## nickel at the symmetric [-111] tilt boundary Σ7 (321) of bcc molybdenum, taking the place of molybdenum atoms, 5.38 solute atoms per square nanometre
r2SCAN results
remark: the solute changed the boundary's structure
shortest Ni–Mo interatomic distance: 2.38 Å
min. Ni-Ni interatomic distance, d_min: 2.73 Å
Bader charge qB of the Ni impurity: -0.62 e
extra boundary-normal displacement of the grains compared with the clean boundary (positive = expansion): -0.35 Å